Computed values

short-circuited IrAl(110)/HfO2(001)/IrAl(110) capacitor with a ferroelectric Pca2_1 film, 8 cation layers thick, CsCl-type IrAl strained to match the film, abrupt interfaces, single domain, polarization referenced to cubic fluorite by LDA on r²SCAN+rVV10 geometries (remark: not checked against measurements; sensitive to the k-mesh) -> out-of-plane electric field in the film (negative if it opposes the polarization) 0.0 MV/cm